DFT results

| Formula | Symmetry | Method | Remark | Result |
|---|---|---|---|---|
| In3GaP4 | P-43m | r2SCAN | - | rms displacement along one axis (P, 0 K) 4.8 pm; rms displacement along one axis (P, 300 K) 8.8 pm; rms displacement along one axis (Ga, 0 K) 4.4 pm; rms displacement along one axis (Ga, 300 K) 9.3 pm; rms displacement along one axis (In, 0 K) 4.0 pm; rms displacement along one axis (In, 300 K) 9.5 pm |
| antifluorite Na$_2$Se | - | r2SCAN | - | rms displacement along one axis (Na, 0 K) 7.1 pm; rms displacement along one axis (Na, 300 K) 13.6 pm; rms displacement along one axis (Se, 0 K) 4.7 pm; rms displacement along one axis (Se, 300 K) 11.2 pm |
| Hf3ZrO8 | P1 | r2SCAN | - | rms displacement along one axis (O, 0 K) 5.2 pm; rms displacement along one axis (O, 300 K) 6.9 pm; rms displacement along one axis (Zr, 0 K) 3.1 pm; rms displacement along one axis (Zr, 300 K) 5.6 pm; rms displacement along one axis (Hf, 0 K) 2.7 pm; rms displacement along one axis (Hf, 300 K) 5.4 pm |
| ordered Hf$_{0.5}$Zr$_{0.5}$O$_2$ | #4 | r2SCAN | - | rms displacement along one axis (O, 0 K) 5.2 pm; rms displacement along one axis (O, 300 K) 7.0 pm; rms displacement along one axis (Zr, 0 K) 3.2 pm; rms displacement along one axis (Zr, 300 K) 5.6 pm; rms displacement along one axis (Hf, 0 K) 2.7 pm; rms displacement along one axis (Hf, 300 K) 5.5 pm |
| rock-salt PbTe | - | r2SCAN | - | rms displacement along one axis (Te, 0 K) 4.2 pm; rms displacement along one axis (Te, 300 K) 10.7 pm; rms displacement along one axis (Pb, 0 K) 4.2 pm; rms displacement along one axis (Pb, 300 K) 13.5 pm |
| monoclinic ZrO$_2$ | #14 | r2SCAN | - | rms displacement along one axis (O, 0 K) 5.4 pm; rms displacement along one axis (O, 300 K) 7.5 pm; rms displacement along one axis (Zr, 0 K) 3.2 pm; rms displacement along one axis (Zr, 300 K) 5.6 pm |
| elpasolite Cs$_2$NaScF$_6$ | - | r2SCAN | The zero-point shift is larger than 1.5 eV, far beyond any that we have tested, so it's doubtful | rms displacement along one axis (F, 0 K) 6.8 pm; rms displacement along one axis (F, 300 K) 12.1 pm; rms displacement along one axis (Na, 0 K) 6.9 pm; rms displacement along one axis (Na, 300 K) 12.3 pm; rms displacement along one axis (Sc, 0 K) 4.4 pm; rms displacement along one axis (Sc, 300 K) 8.9 pm |
| In$_2$Se$_5$ | #9 | r2SCAN | - | rms displacement along one axis (Se, 0 K) 4.9 pm; rms displacement along one axis (Se, 300 K) 14.1 pm; rms displacement along one axis (In, 0 K) 4.6 pm; rms displacement along one axis (In, 300 K) 14.9 pm |